Simulation summary

We ran ωB97X-D3(BJ) on the saddle point for the gas-phase BBr₃ + (CH₃)₃CNH₂ → BBr₂NHC(CH₃)₃ + HBr protonolysis reaction (on the singlet potential energy surface) and found that its breaking boron–bromine bond distance is 3.02 Å, its breaking-bond B-Br MBO is 0.24, its breaking hydrogen–nitrogen bond distance is 1.14 Å, its breaking-bond H-N MBO is 0.59, its distance between the B and N atoms of the bond being made is 1.51 Å and its Mayer bond order of the developing boron–nitrogen bond is 1.05.